Computed values

crystal & symmetry & case & method & CBM depth below vacuum [eV] \\
\hline
(112̄0) Al₃PAsSb surface & #156 & 4.1 Å thick film & PBE & 3.69 \\